the reaction Ru(C2H5)Cp(CO)2* → Ru(C2H5)(CO)2* + (Cp)* on Ru(0001) precovered with 10.1 H per nm², 1.59 nm² cell by optB88-vdW//rev-vdW-DF2 (remark: the same calculation in rev-vdW-DF2 missed its lab check on clean surfaces' barriers; the barrier may be too high, as the path starts above the reactants' lowest state; the search may have missed a lower arrangement of the layer; DFT didn't follow the whole path; the clean surface's value is doubtful) -> energy of the transition state less that on the clean surface, both relative to the gas 1.11 eV
CH₃CH₂I(ad) → CH₃CHI(ad) + H(ad) on Cp/Ir(111) (Cp precoverage 1.9 × 10¹⁴ cm⁻²), 1.61 nm² of surface per periodic cell by r²SCAN+rVV10//rev-vdW-DF2 (remark: the same calculation in rev-vdW-DF2 missed its lab check on clean surfaces' barriers; the layer has a lower arrangement that the search missed; the clean surface's cell may differ in width; further bonds break past the saddle) -> energy of the transition state less that on the clean surface, both relative to the gas 0.48 eV